Computed values

According to r²SCAN+rVV10, a c-HfO2 (110) slab in vacuum (Fm-3m, 8 cation layers) (with 2 H2O taken up on each face per 36 Å² cell) (remark: not checked against measurements; the film left that phase as it relaxed, and what it became depends on the search) has an interlayer spacing between cation layers 1 and 2 (numbered from the surface, averaged over both faces) of 1.494 angstrom, an interlayer spacing between cation layers 2 and 3 (numbered from the surface, averaged over both faces) of 2.095 angstrom, an interlayer spacing between cation layers 3 and 4 (numbered from the surface, averaged over both faces) of 1.572 angstrom and an interlayer spacing between cation layers 4 and 5 (numbered from the surface, averaged over both faces) of 2.060 angstrom.
At the r²SCAN+rVV10 level, an M-phase (P21/c) ZrO2 (111) film with 5 layers of metal ions and vacuum on both sides (at -1.5% biaxial strain, bare) (remark: not checked against measurements) shows an interlayer spacing between cation layers 1 and 2 (numbered from the surface, averaged over both faces) of 2.874 angstrom and an interlayer spacing between cation layers 2 and 3 (numbered from the surface, averaged over both faces) of 2.884 angstrom.
According to r²SCAN+rVV10, a (0001) slab in vacuum with 4 cation layers cleaved from bulk wurtzite ZnO (space group P6_3mc) (bare, faces named by its polarization as cut) (remark: not checked against measurements; the film left that phase as it relaxed, and what it became depends on the search) has an interlayer spacing between cation layers 1 and 2 (numbered from the positively polarized surface) of 2.362 angstrom, an interlayer spacing between cation layers 2 and 3 (numbered from the positively polarized surface) of 2.435 angstrom and an interlayer spacing between cation layers 3 and 4 (numbered from the positively polarized surface) of 2.360 angstrom.
According to r²SCAN+rVV10, an unsupported (100) thin film of β-phase (C2/m) Ga2O3 with a thickness of 6 cation layers (indexed on a 12.2 × 3.0 × 5.8 Å cell, 2×1 cell, with 4 H2O taken up on each face per 35 Å² cell) (remark: not checked against measurements) has an interlayer spacing between cation layers 1 and 2 (numbered from the surface, averaged over both faces) of 2.976 angstrom, an interlayer spacing between cation layers 2 and 3 (numbered from the surface, averaged over both faces) of 2.979 angstrom and an interlayer spacing between cation layers 3 and 4 (numbered from the surface, averaged over both faces) of 2.967 angstrom.